DFT results

Compound & System & Method & Remark & Infrared intensity (per cell, field normal to the surface) [km/mol] \\
\hline
α-cristobalite SiO2(101) slab bearing 4.9 single silanols (≡Si-OH) per square nanometer of surface & band of the C-C stretch of CH bonded to two C and Ru (mixed with the bend of CH bonded to two C and Ru; scissor of CH2 bonded to C and Ru; one mode per cell) at the reacting site after the step O-H* + Ru(EtCp)(dmpd) → O-Ru(dmpd)* + EtCpH (dmpd = 2,4-dimethylpentadienyl), A_cell = 1.6 nm² & r²SCAN+rVV10 & not checked against measurements; the product may have lower forms & 0.1 \\